First-principles data

| Crystal | Symmetry | System | Method | Remark | Result |
|---|---|---|---|---|---|
| ScHgIn2 | P4/mmm | - | PBEsol | - | average volume per atom 21.3 Å3/atom |
| Ti3Fe4In | P4/mmm | - | BLYP | - | D(E) averaged from about 0.2 eV below to about 0.2 eV above EF 0.547 states/eV per atom |
| NiAs-type IrSn | - | - | HSEsol | - | theoretical Eg 0.00 eV |
| TiCo5Ni4 | P4/mmm | - | PBEsol | - | average volume per atom 10.9 Å3/atom |
| Sr2FeTaO6 | P4/mmm | - | mBEEF | doubtful: the k-mesh, or the interpolation on it, may be too coarse | net magnetic moment μ 0.47 μB per atom |
| KGaPbS4 | I-4 | on the lattice of KGaSnS4 | HSE06 | - | theoretical direct gap Eg,dir 2.865 eV; hole effective mass mh* harmonically averaged over directions 1.500 m₀ |
| 2H-SrNiO3 | - | - | r²SCAN | doubtful | hole effective mass mh* harmonically averaged over directions 3.721 m₀ |
| RbNa2Tl3I6 | C2/m | - | PET-OMAD-S (machine-learned potential) | - | lowest q = 0 optical phonon frequency ν_opt (minus sign if imaginary) 24.48 cm-1 |
| C6H8N2 | P21/c | at 1.5 GPa | rVV10 | without LO-TO splitting | ω_max(Γ) 3069 cm-1 |
| PtPdGe2 | Pmn21 | - | r²SCAN | - | D(E) averaged from about 0.2 eV below to about 0.2 eV above EF 0.247 states/eV per atom |
| PtNiAl2 | Pm-3m | - | HSE06 | doubtful: it includes the strain energy of another functional's geometry | formation energy -0.93 eV atom⁻¹ |
| Co2Pd2Cu3 | Imm2 | +1% uniaxial strain along [100] | HSEsol | - | theoretical Eg 0.00 eV |